Formula, Space group, Case, Functional, Remark, Result
AgIn₃Sb₂Te₂, P-4m2, -, "r2SCAN with independent particles and HSE06's gap, at long wavelengths", -, Δn(ω→0) in the IPA 0.018; independent-particle refractive index in the long-wavelength limit 3.33
BaCaO₂, Pnma, -, r2SCAN, -, mean atomic volume 17.6 Å3/atom
A-site-ordered perovskite Cu₃Fe₄NdO₁₂, -, "double counting: fixed, kelvin: 600", PBEsol+DMFT at 600 K with a fixed double counting, 4f levels left out, share of the density of states projected onto magnetic ions at the poorer gap edge in dynamical mean-field theory (0 if there is no gap or a wide band sets it) 0.00 %
CdCu₂In₂Se₅, C222₁, temperature: 300, HSE06, -, "lattice thermal cond. κ_latt ∥ c (T = 300 K, HSE06, Boltzmann eq.) 5.16 W m⁻¹ K⁻¹"